First-principles data

crystal; space group; system; theory; remark; highest optical phonon frequency at Γ [cm-1]
trigonal PtSn₂S₃Se₃; P3m1; +2.4% uniaxial strain along [0001], other dimensions held; PET-OMat-S+D3(BJ) (machine-learned potential); without LO-TO splitting; 318
trigonal V₂NbTaC₂; P3m1; -; MACE-MPA-0 (machine-learned potential); without LO-TO splitting; 536
tetragonal Fe₂LaC₂; I4/mmm; +1.5% biaxial strain in the (001) plane; MACE-MPA-0 (machine-learned potential); without LO-TO splitting; 561
BaCrNiAs2; I-4m2; at 8 GPa; SevenNet-l3i5 (machine-learned potential); "doubtful: it relaxed to a cell whose proportions differ from the given one's by over 8%; without LO-TO splitting"; 249
Li2LaAlO4; I-42m; +2.4% biaxial strain in the (110) plane, other dimensions held; GGA-PBEsol; without LO-TO splitting; 651
trigonal Ti₂YN₃; P3̄m1; -; HSE; without LO-TO splitting; 583
tetragonal Zn₂SnMgTe₄; I4̄; -; r²SCAN; without LO-TO splitting; 230
rhombohedral GaZr₂P; R3̄m; -; HSE; without LO-TO splitting; 377